Calculations on the gas-phase dissociation Cu(NMe2) → Cu + NMe2 with r2SCAN-D4//ωB97X-D3(BJ) (remark: not checked against measurements) yield a ΔE_diss(0 K) of 1.90 eV.
Calculations on the gas-phase dissociation GaCl2(OH2) → GaCl2 + H2O with r2SCAN-D4//ωB97X-D3(BJ) (remark: not checked against measurements) yield a ΔE_diss(0 K) of 0.63 eV.
Calculations on the gas-phase dissociation ZrF2(NH2) → ZrF2 + NH2 with r2SCAN-D4//ωB97X-D3(BJ) (remark: not checked against measurements; a ground state's spin is unsure) yield a ΔE_diss(0 K) of 4.46 eV.
With r2SCAN-D4//ωB97X-D3(BJ), we obtain for the gas-phase dissociation Ta(NtBu)H2 → TaH2 + NtBu (remark: not checked against measurements; a ground state's spin is unsure) a ΔE_diss(0 K) of 6.28 eV.
With r2SCAN-D4//ωB97X-D3(BJ), we obtain for the gas-phase dissociation SiCl2(NMe2) → SiCl2 + NMe2 (remark: not checked against measurements) a ΔE_diss(0 K) of 2.33 eV.
Calculations on the unimolecular decomposition of WCl6(g) to WCl5(g) and Cl(g) with CCSD(T)//ωB97X-D3(BJ) (remark: not checked against measurements; some of this molecule's thresholds have a large triples correction) yield a ΔE_diss(0 K) of 2.06 eV.
With ωB97M-V//ωB97X-D3(BJ), we obtain for the gas-phase dissociation Mo(CO)3 → Mo(CO)2 + CO (remark: not checked against measurements; a ground state's spin is unsure) a ΔE_diss(0 K) of 2.36 eV.
Calculations on the unimolecular decomposition of SnH2(CF3)(g) to SnH(CF3)(g) and H(g) with B2GP-PLYP-D3(BJ)//ωB97X-D3(BJ) (remark: not checked against measurements) yield a ΔE_diss(0 K) of 1.78 eV.
With B2GP-PLYP-D3(BJ)//ωB97X-D3(BJ), we obtain for the gas-phase dissociation ZrF4(SMe2) → ZrF3(SMe2) + F (remark: not checked against measurements) a ΔE_diss(0 K) of 6.74 eV.
With B2GP-PLYP-D3(BJ)//ωB97X-D3(BJ), we obtain for the unimolecular decomposition of IrOBr2(g) to IrOBr(g) and Br(g) (remark: not checked against measurements; includes a large, rough spin-orbit shift) a ΔE_diss(0 K) of 2.59 eV.
Calculations on the gas-phase dissociation Ta(NtBu)(NMe2) → Ta(NMe2) + NtBu with PBE0-D3(BJ)//ωB97X-D3(BJ) (remark: not checked against measurements) yield a ΔE_diss(0 K) of 5.80 eV.
With r2SCAN-D4//ωB97X-D3(BJ), we obtain for the loss of OH from InO(OH) to give InO in the gas phase (remark: not checked against measurements) a ΔE_diss(0 K) of 3.02 eV.
Calculations on the unimolecular decomposition of SiFBr2I(g) to SiFBr2(g) and I(g) with r2SCAN-D4//ωB97X-D3(BJ) (remark: not checked against measurements) yield a ΔE_diss(0 K) of 2.99 eV.
Calculations on the gas-phase dissociation Zr(NMe2)(OH)3 → Zr(NMe2)(OH)2 + OH with PBE0-D3(BJ)//ωB97X-D3(BJ) (remark: not checked against measurements) yield a ΔE_diss(0 K) of 5.17 eV.
With CCSD(T)//ωB97X-D3(BJ), we obtain for the unimolecular decomposition of GeHBr(g) to GeBr(g) and H(g) (remark: not checked against measurements) a ΔE_diss(0 K) of 2.78 eV.
Calculations on the unimolecular decomposition of O3(g) to O2(g) and O(g) (parent molecule: ozone) with CCSD(T)//ωB97X-D3(BJ) (remark: not checked against measurements) yield a ΔE_diss(0 K) of 0.69 eV.
With CCSD(T)//ωB97X-D3(BJ), we obtain for the gas-phase dissociation Al(NEt2) → Al + NEt2 (remark: not checked against measurements) a ΔE_diss(0 K) of 3.74 eV.
Calculations on the gas-phase dissociation Ta(OEt)4 → Ta(OEt)3 + OEt with PBE0-D3(BJ)//ωB97X-D3(BJ) (remark: not checked against measurements; a structure keeps a stray imaginary mode) yield a ΔE_diss(0 K) of 3.75 eV.
Calculations on the unimolecular decomposition of SnHBr3(g) to SnHBr2(g) and Br(g) with B2GP-PLYP-D3(BJ)//ωB97X-D3(BJ) (remark: not checked against measurements) yield a ΔE_diss(0 K) of 3.14 eV.
Calculations on the gas-phase dissociation Me2O → CH2OMe + H (parent molecule: dimethyl ether) with ωB97M-V//ωB97X-D3(BJ) (remark: not checked against measurements) yield a ΔE_diss(0 K) of 4.05 eV.
With CCSD(T)//ωB97X-D3(BJ), we obtain for the gas-phase dissociation SiH(NMe2)2 → Si(NMe2)2 + H (remark: not checked against measurements) a ΔE_diss(0 K) of 1.82 eV.
Calculations on the gas-phase dissociation Mo(NtBu)(NH2)2 → Mo(NtBu)(NH2) + NH2 with ωB97M-V//ωB97X-D3(BJ) (remark: not checked against measurements; a ground state's spin is unsure) yield a ΔE_diss(0 K) of 3.50 eV.
Calculations on the gas-phase dissociation Ti(OH)4 → Ti(OH)3 + OH with ωB97M-V//ωB97X-D3(BJ) (remark: not checked against measurements) yield a ΔE_diss(0 K) of 4.35 eV.
Calculations on the gas-phase dissociation Rh(CO)(PH3) → Rh(PH3) + CO with CCSD(T)//ωB97X-D3(BJ) (remark: not checked against measurements) yield a ΔE_diss(0 K) of 1.76 eV.